With PBEsol, we obtain for orthorhombic ordered MgTe0.2Se0.8 (Immm, No. 71) a mean atomic volume of 21.3 Å³/atom. Calculations on rhombohedral KN3 (R-3m, No. 166) with rMS-RPBEl yield a conduction-band effective mass of 1.16 mₑ. With r2SCAN, we obtain for monoclinic IrBa3O6 (C2/m, No. 12) an E_f of -2.25 eV atom⁻¹. With MACE-MPA-0 (machine-learned potential), we obtain for cubic Fe3V (Pm-3m, No. 221) (remark: without LO-TO splitting) an ω_max(Γ) of 195 1/cm. Calculations on tetragonal CrSrF4 (I4/mcm, No. 140) (FM) with M05-2X yield a largest local magnetic moment (spin contribution) of 3.765 μ_B. With LDA, we obtain for rhombohedral NiSe2 (R-3m, No. 166) an electronic density of states near the Fermi level (within about 0.2 eV) of 0.575 states/eV per atom and an average vF of 4.045 10⁵ m/s. Calculations on Li2SnS2Se (Cmc21) with BEEF-vdW yield a conduction-band effective mass of 0.50 mₑ. With optB88-vdW, we obtain for rhombohedral MoLiK2O3F3 (R3, No. 146) (remark: doubtful: it includes the strain energy of another functional's geometry) an E_f of -2.75 eV atom⁻¹. With r2SCAN+SOC, we obtain for monoclinic TaPd3TeSe7 (Pm, No. 6) (-2.4% uniaxial deformation along [001]) an electronic density of states near the Fermi level (within about 0.4 eV) of 0.412 states/eV per atom. Calculations on rhombohedral Y3B (R-3m, No. 166) (using the Y3C cell parameters) with r2SCAN yield an electronic density of states near the Fermi level (within about 0.2 eV) of 1.637 states/eV per atom and an average vF of 1.921 10⁵ m/s. Calculations on triclinic HgSn2Zn2Te5 (P1, No. 1) with PET-OMAD-S (machine-learned potential) yield a GH of 12.33 GPa, a Young's modulus (Voigt–Reuss–Hill average) of 31.83 GPa, a Hill-averaged Poisson ratio of 0.290, a polycrystalline longitudinal sound velocity of 2.505 km s⁻¹, a S-wave velocity of the polycrystalline material of 1.362 km s⁻¹ and a Debye temperature from elastic constants of 145.4 K. Calculations on SrPb2SnTe4 (P4/mmm) with PET-OMat-S (machine-learned potential) yield an elastic stiffness constant C44 of 10.26 GPa, a Hill-averaged Poisson ratio of 0.279, a polycrystalline longitudinal sound velocity of 3.066 km s⁻¹, a S-wave velocity of the polycrystalline material of 1.699 km s⁻¹ and a Debye temperature from elastic constants of 171.3 K.